crystal  symmetry  system  functional  remark  result
AuO  I4₁/a  -  DFT (r2SCAN)  -  cell volume per atom 14.3 Å^3/atom
FeB-type TiSi  -  Mg_Si, 25% Mg  BEEF-vdW  -  density of states within about 0.4 eV of the Fermi energy 0.706 states/eV per atom
RuPtNi₂Al₂  -  (110) thin film, about 8 Å thick  DFT (PBEsol)  -  work function φ 4.93 eV
Sc2Zn2O5  P-3m1  (10-10) surface, 5.5 Å film  optPBE-vdW  -  calculated band-gap energy 1.74 eV
MgCdTe₂  I-42d  -  hybrid DFT (HSE06)  -  cell volume per atom 34.5 Å^3/atom
Na₂AuSn₃  P6₃/mmc  neutral Sn_Au, 24-atom cell, from the pure elements  mBEEF  doubtful: it includes the strain energy of another functional's geometry  formation enthalpy 1.41 eV
Y₄PtCu₃  Pmm2  -  hybrid DFT (HSE06)  -  ΔEf -0.56 eV per atom
NbRhCoGa  F-43m  (110) facet, 4.3 Å film  DFT (PBEsol)  -  work function φ 4.42 eV